* monoclinic I4 Ir1 in C2/m, #12: r²SCAN+rVV10 volume 43.8 Å³ per atom
* tetragonal Ca2 Cu1 Ir1 in P4/mmm, #123: DFT (r2SCAN) volume 20.7 Å³ per atom